[r2SCAN on r2SCAN+rVV10 geometries] a-Ga₂O₃, one Ne atom, most stable site in a single supercell, center 2.45 Å from the nearest unperturbed host atom, shortest guest–host distance d(Ne–O) = 2.57 Å (remark: not checked against measurements; a learned potential made the glass): gas insertion energy E_ins (w.r.t. the free gas, negative for binding) = 0.20 eV